Computed values

A Ga atom (bonded to 3 C, and to O of the surface) of intact adsorbed GaEt3 on pristine monoclinic HfO₂(001) (adsorbed at an areal density of 0.95/nm²) was studied in r²SCAN+rVV10 (remark: the surface is metastable, as it has a lower form), where its shortest bond length Ga-C equals 1.97 Å, its longest bond length Ga-C equals 2.13 Å, its bond length Ga-O (to the surface) equals 1.96 Å and its height above the adsorbate-free surface's top heavy atom equals 1.9 Å.